Simulation summary

DFT (r2SCAN) predicts that Nb$_4$Mo$_3$Fe (Pmmm, orthorhombic) has an elastic modulus c$_{44}$ of 116 GPa, an elastic modulus c$_{55}$ of 55.8 GPa and an elastic modulus c$_{66}$ of 61.9 GPa. DFT (r2SCAN) gives BaPtAuZn$_2$ (I4mm, tetragonal) an electronic density of states N(E$_F$) with SO coupling of 0.42 per eV per atom.